Computed values

When the reaction HCHO* → HCO* + H* on Si-terminated C49-TiSi2(021) (axes a < c < b) is calculated with r2SCAN+rVV10//rev-vdW-DF2 (remark: the same calculation in rev-vdW-DF2 missed its lab check), the transition-state energy relative to the gas-phase reactant is -0.89 eV.

We ran r2SCAN+rVV10//rev-vdW-DF2 on the reaction CO* → C* + O* on Al-terminated θ-CuAl2(001) precovered with 10.9 O per nm² (simulation cell of 1.46 nm² in the surface plane) (remark: the same calculation in rev-vdW-DF2 missed its lab check on clean surfaces' barriers; the layer has a lower arrangement that the search missed; the saddle has no imaginary mode on a rigid slab; the surface itself rearranges; the layer rearranges into a higher form than its reference, and a lower one may exist; may include a further rebuilding of the surface; any barrier to entering the layer is left out; the saddle is mainly another motion than the bond's breaking) and found that its transition-state energy relative to the gas-phase reactant is -0.98 eV.

When cleavage of iodine from surface-bound SiCl3I, with SiCl3 and I both staying adsorbed, on NbSi2(10-12) terminated by silicon is calculated with RPBE//rev-vdW-DF2, the transition-state energy relative to the gas-phase reactant is 0.60 eV.

When the reaction C2H6* → C2H5* + H* on Si-terminated IrSi(011) (axes b < a < c) is calculated with RPBE//rev-vdW-DF2, the transition-state energy relative to the gas-phase reactant is 1.38 eV.

When the reaction Ru(EtCp)(dmpd)* → Ru(dmpd)* + (EtCp)* on Ru(0001) precovered with 5.0 H per nm² (1.59 nm² cell, dmpd: 2,4-dimethylpentadienyl) is calculated with r2SCAN+rVV10//rev-vdW-DF2 (remark: the same calculation in rev-vdW-DF2 missed its lab check on clean surfaces' barriers; the search may have missed a lower arrangement of the layer; any barrier to entering the layer is left out; DFT didn't follow the whole path; the saddle is mainly another motion than the bond's breaking), the transition-state energy relative to the gas-phase reactant is -0.73 eV.

We ran optB88-vdW//rev-vdW-DF2 on the surface reaction SiH3N(CH3)2(ads) → SiH2N(CH3)2(ads) + H(ads) on Ni/Si-terminated NiSi(111) initially covered with CH2CHCH2 at 1.7 per nm² (simulation cell of 1.16 nm² in the surface plane) (remark: the same calculation in rev-vdW-DF2 missed its lab check on clean surfaces' barriers) and found that its transition-state energy relative to the gas-phase reactant is -0.80 eV.

We ran optB88-vdW//rev-vdW-DF2 on Al(CH3)2I(a) → Al(CH3)2(a) + I(a) on the Mo(110) facet (remark: the same calculation in rev-vdW-DF2 missed its lab check; the path may rise further; only an estimate, as no saddle converged; a reactant or product has no intact minimum) and found that its transition-state energy relative to the gas-phase reactant is -0.87 eV.

When the surface reaction Ir(acac)3(ads) → Ir(acac)2(ads) + acac(ads) on Ir(111) at an initial O coverage of 5.0 nm⁻² (1.61 nm² cell, acac: acetylacetonate) is calculated with optB88-vdW//rev-vdW-DF2 (remark: the same calculation in rev-vdW-DF2 missed its lab check on clean surfaces' barriers; any barrier to entering the layer is left out; DFT didn't follow the whole path), the transition-state energy relative to the gas-phase reactant is -0.70 eV.

When *AlH2Cl → *AlH2 + *Cl on the Al/Ir-terminated IrAl(110) facet is calculated with r2SCAN+rVV10//rev-vdW-DF2 (remark: the same calculation in rev-vdW-DF2 missed its lab check), the transition-state energy relative to the gas-phase reactant is -3.21 eV.

We ran optB88-vdW//rev-vdW-DF2 on the dissociation of adsorbed Al(CH3CH(CH2)CH3)2Cl into adsorbed Al(CH3CH(CH2)CH3)Cl and CH3CH(CH2)CH3 on Al/Rh-terminated RhAl(110) (remark: the same calculation in rev-vdW-DF2 missed its lab check) and found that its transition-state energy relative to the gas-phase reactant is -1.65 eV.

We ran r2SCAN+rVV10//rev-vdW-DF2 on the surface reaction SiH2I2* → SiHI2* + H* on the Ni-terminated δ-Ni2Si(100) surface (axes b < a < c) (remark: the same calculation in rev-vdW-DF2 missed its lab check; it probably has a faster way to split) and found that its transition-state energy relative to the gas-phase reactant is -2.76 eV.

When the reaction O2* → 2 O* on Rh(111) precovered with 11.9 O per nm² (1.01 nm² cell) is calculated with r2SCAN+rVV10//rev-vdW-DF2 (remark: the same calculation in rev-vdW-DF2 missed its lab check on clean surfaces' barriers; any barrier to entering the layer is left out; the slab's lower magnetic state isn't used), the transition-state energy relative to the gas-phase reactant is 0.04 eV.

When H abstraction from adsorbed cyclo[C(CH2CH3)CH2CH2CH2CH] giving adsorbed cyclo[C(CH2CH3)CH2CH2CHCH] and adsorbed H on Ru/Si-terminated CsCl-type RuSi(110) is calculated with RPBE//rev-vdW-DF2, the transition-state energy relative to the gas-phase reactant is 1.67 eV.

When MoO2Cl2* → MoOCl2* + O* on Si-terminated tetragonal MoSi2(112) with 7.3 O/nm² preadsorbed (simulation cell of 1.24 nm² in the surface plane) is calculated with rev-vdW-DF2 (remark: this method missed its lab check on clean surfaces' barriers; the layer has a lower arrangement that the search missed; the surface itself rearranges; may include a further rebuilding of the surface; only an estimate, as no saddle converged), the transition-state energy relative to the gas-phase reactant is -3.08 eV.

We ran optB88-vdW//rev-vdW-DF2 on SiH3OC(CH3)(CHC(CH3)(O))* → SiH2OC(CH3)(CHC(CH3)(O))* + H* on Co/Si-terminated CoSi2(110) (remark: the same calculation in rev-vdW-DF2 missed its lab check; it probably has a faster way to split) and found that its transition-state energy relative to the gas-phase reactant is -1.59 eV.

When WO2Cl2(a) → WOCl2(a) + O(a) on the W(110) facet is calculated with r2SCAN+rVV10//rev-vdW-DF2 (remark: the same calculation in rev-vdW-DF2 missed its lab check; the saddle has no imaginary mode on a rigid slab; it probably has a faster way to split; further bonds break past the saddle), the transition-state energy relative to the gas-phase reactant is -4.38 eV.

When Al(acac)I2* → AlI2* + acac* on the Al/Co-terminated CoAl(110) surface (acac: acetylacetonate) is calculated with RPBE//rev-vdW-DF2 (remark: the program warned about an electronic state; the barrier may be far too high, as the path may not begin at the reactant's lowest pose), the transition-state energy relative to the gas-phase reactant is 0.68 eV.

We ran r2SCAN+rVV10//rev-vdW-DF2 on the reaction Al(CH3)2(Cp)* → Al(CH3)2* + (Cp)* on Al-terminated Al3Ti(110) (remark: the same calculation in rev-vdW-DF2 missed its lab check; a reactant or product has no intact minimum) and found that its transition-state energy relative to the gas-phase reactant is -0.54 eV.

When the elementary step SiH3OC(CH3)(CHC(CH3)(O))* → acac* + SiH3* over the Co/Si-terminated CoSi(100) slab (acac: acetylacetonate) is calculated with RPBE//rev-vdW-DF2 (remark: it probably has a faster way to split), the transition-state energy relative to the gas-phase reactant is 0.08 eV.

When the reaction Si2Cl6* → SiCl2SiCl3* + Cl* on Si-terminated TaSi2(10-12) is calculated with RPBE//rev-vdW-DF2, the transition-state energy relative to the gas-phase reactant is 1.15 eV.

When the dissociation step Al(C2H5)3(ad) → Al(C2H5)2(ad) + C2H5(ad) on Al/Sc-terminated Al3Sc(111) precovered with 10.3 × 10¹⁴ Sc atoms/cm² (simulation cell of 1.16 nm² in the surface plane) is calculated with optB88-vdW//rev-vdW-DF2 (remark: the same calculation in rev-vdW-DF2 missed its lab check on clean surfaces' barriers; the saddle has no imaginary mode on a rigid slab; the surface itself rearranges; the program warned about an electronic state), the transition-state energy relative to the gas-phase reactant is -2.31 eV and the transition-state energy relative to that on the clean surface, both referenced to the gas phase is -1.03 eV.

When the SiClI3* → SiI3* + Cl* step on the Si-terminated PtSi(011) slab (axes b < a < c) is calculated with r2SCAN+rVV10//rev-vdW-DF2 (remark: the same calculation in rev-vdW-DF2 missed its lab check; the path may rise further; it probably has a faster way to split; only an estimate, as no saddle converged), the transition-state energy relative to the gas-phase reactant is -0.72 eV.

When the reaction SiH2Cl2* → SiH2Cl* + Cl* on Si-terminated ZrSi2(021) (axes c < a < b) is calculated with RPBE//rev-vdW-DF2 (remark: DFT didn't follow the whole path), the transition-state energy relative to the gas-phase reactant is 0.49 eV.